compound	case	functional	remark	result
SiMe2Cl2 adsorbed on bare Ru(0001)	adsorbed without dissociation, 0.99/nm²	rev-vdW-DF2	at best metastable, as a reacted form is lower in r2SCAN+rVV10	shortest bond from adsorbate Cl to surface Ru 2.62 Å
Al(N(CH3)2)2Cp adsorbed on Al/Ni-terminated NiAl(110)	-	detailed balance with unit sticking on rev-vdW-DF2	this method missed its lab check on binding energies	log10 of the desorption rate constant in s⁻¹ (200 °C) -4.7; log10 of the desorption rate constant in s⁻¹ (300 °C) -0.2; log10 of the desorption rate constant in s⁻¹ (400 °C) 2.8